DFT (r2SCAN) gives RaBaTi2Si3O12 (P213) a net magnetic moment μ of 0.0 μ_B/atom.
DFT (r2SCAN) predicts that ScMgZrNb2Al5 (R-3m) has a net magnetic moment μ of 0.0 μ_B/atom.
DFT-PBEsol predicts that Hf9C6As4 (P-3m1) has a net magnetic moment μ of 0.0 μ_B/atom.
BEEF-vdW gives Mg4Ni3Pt9 (Pm-3m) (remark: the magnetic order is undecided) a net magnetic moment μ of 0.2 μ_B/atom.
DFT (r2SCAN) gives Sr15LaTa7TcO24N8 (P1) a net magnetic moment μ of 0.0 μ_B/atom.
r2SCAN+rVV10 predicts that Zn5S3F4 (P-4m2) has a net magnetic moment μ of 0.0 μ_B/atom.
DFT (r2SCAN) predicts that Pd3Te2Se6 (R-3) has a net magnetic moment μ of 0.0 μ_B/atom.
DFT (r2SCAN) gives Pd4GaAl3 (R3) a net magnetic moment μ of 0.0 μ_B/atom.
r2SCAN+rVV10 predicts that RbAu3Ga4 (P4/mmm) has a net magnetic moment μ of 0.0 μ_B/atom.
DFT-PBEsol gives Ti3CuAu2 (Pmma) (remark: the magnetic order is undecided) a net magnetic moment μ of 0.0 μ_B/atom.
DFT (r2SCAN) predicts that NiAu3Al8 (Pm-3m) has a net magnetic moment μ of 0.0 μ_B/atom.
DFT (r2SCAN) predicts that LiTeOF5 (P-1) has a net magnetic moment μ of 0.0 μ_B/atom.